Calculated properties

Within optB86b-vdW, a bilayer of BiTeCl (Te-Bi-Cl from the bottom) midway between AbC AbC and AbC BcA stacking (sites lettered from the bottom, anions in capitals) (remark: not checked against measurements; sensitive to the choice of valence shells) is found to have an E − E(AbC AbC) of 24.39 meV per unit cell and an interlayer distance between facing atomic planes of 3.159 Å.

The (W_Hf + Al_Hf) complex in baddeleyite-type HfO2 (charge 0, spin 1/2, about C1 symmetry, nucleus: Hf with 7 O at 2.02 to 2.24 Å, 3.38 Å from the atom with the most spin) was studied in HSE06 (remark: hardly checked against measurements for such a metal; the isotropic part lacks core polarization), where its isotropic hyperfine coupling constant of ¹⁷⁷Hf equals 29.9 MHz and its ¹⁷⁷Hf anisotropic hyperfine parameter b (A∥ = a + 2b) equals 1.06 MHz.

The band of the antisymmetric C-H stretch of CH2 bonded to two C (2 modes per cell) at the reacting site after the step Ru(EtCp)2 → C14H17Ru* + H* (Ru(EtCp)2 dissociates at a C-H bond of an ethyl's CH3) on clean Ir(111) (1.0 nm² cell) was studied in rev-vdW-DF2 (remark: not checked against measurements; the product may have lower forms), where its IR intensity per cell from the dynamic dipole normal to the surface equals 2.8 km/mol.

Within ωB97M-V//r2SCAN+rVV10, the ligand transfer F* + Sn(acac)2 → acac* + SnF(acac), which hands acac to a top Al atom (originally bonded to 2 O and 2 F) on α-Al2O3(0001) slab with a fluorinated surface holding 10.2 F per nm² (1.37 nm² cell) (remark: not checked against measurements; the starting site has a lower form) is found to have an energy of the lowest-energy bound state located relative to the separated reactants of -3.43 eV and an E(separated products) − E(most strongly bound state found) of 1.93 eV.

Within HSE06 on r2SCAN+rVV10 geometries, tetragonal (P42/nmc) Hf0.5Zr0.5O2 with Sc on 12.5% of the cation sites and Mo on 6.25% of the cation sites (stress-free, one quasi-random Hf13Zr13Sc4Mo2O64 cell) (remark: the same calculation in r2SCAN+rVV10 missed its lab check) is found to have an energy above the polar orthorhombic phase (Pca2_1) of 6.9 meV per formula unit.

a short-circuited Ru(0001)/HfO2(111)/Ru(0001) capacitor with a polar Pca2_1 film (8 cation planes thick, hcp Ru strained to fit the film, abrupt single-domain model, polarization counted from cubic fluorite) was studied in r2SCAN+rVV10 (remark: not checked against measurements), where its minimum in-plane principal strain applied to the electrode to match the film (positive for tension) equals -0.5 % and its higher principal epitaxial strain of the electrode on the film (tensile positive) equals 2.1 %.

Within r2SCAN+rVV10, ZnO, layered hexagonal, buckling suppressed by constraint, cation-site dopants Na (4.17%) and Ga (4.17%) (stress-free, one quasi-random Zn44Na2Ga2O48 cell) is found to have an ECN(Zn) of 4.4, a d_mean(Zn), bond length of 2.024 Å, an ECN(Na) of 4.8, a d_mean(Na), bond length of 2.204 Å, an ECN(Ga) of 4.8 and a d_mean(Ga), bond length of 1.938 Å.

Within B3LYP-D4/C-PCM, the first transition structure for solution-phase (water) oxidation of the Si–Ge linkage of Si(GeH3)(SiH3)(OH)–GeH3, a cluster model of SiGe, by HO2⁻ (3 further explicit waters, etchant at 1 mol/L, multistep oxidation; at this point: Si-O forms) is found to have a Si(central)–Ge(leaving) bond length of 2.433 Å, an imag. freq. (abs. value) of 89 cm⁻¹, a Si-O distance (forming bond) of 2.359 Å and an attack angle relative to the bond to the leaving group of 176 deg.

Within r2SCAN+rVV10, diamond(111), with one H on each top C atom, after replacing 18.3 H per nm² by F (0.88 nm² cell) (remark: from a provisional projection) is found to have an average back-bond ICOHP to C before surface modification (bonds that stay intact, surface C that receives 1 added F) of -10.78 eV and an avg. ICOHP (C–C back bonds, intact), after modification, surface C bound to 1 added F of -10.77 eV.

Sr on Ta's site in ferroelectric LiTaO3 (space group R3c) was studied in r2SCAN with HSE06 band edges + a polaron self-interaction correction (remark: the host's gap is unsure; the carriers probably lie mostly on the host's atoms), where its (2-/3-) charge transition level above the VBM equals 1.75 eV and its (2-/3-) charge transition level below the CBM equals 3.69 eV.

A Ga atom (bonded to 6 O at 1.80 to 2.23 Å) in amorphous indium-gallium oxide (1:5 In:Ga) (defect-free, quenched sample 5) was studied in r2SCAN with semicore states (remark: such values missed their lab check; a learned potential made the glass), where its ⁷¹Ga C_Q equals -41.5 MHz.

CH3OH* dissociation to CH3O* + H* on CH2CHCHCH2/Ru(0001) with 2.0 CH2CHCHCH2 species/nm² (1.02 nm² cell) was studied in harmonic transition-state theory on optB88-vdW//rev-vdW-DF2 (remark: the same calculation in rev-vdW-DF2 missed its lab check on clean surfaces' barriers; any barrier to entering the layer is left out), where its log10 of the reactive sticking coefficient at 300 °C, neglecting site blocking by the layer equals -1.9.